First-principles data

## trigonal As2C2Hf3V (P3m1), neutral hydrogen at an interstitial site, 32-atom supercell
r²SCAN results
DOS near E_F (about ±0.4 eV): 0.378 states/eV per atom

## orthorhombic GePt (110), slab thickness = 9.4 Å
MS0 results
vacuum work function: 4.78 eV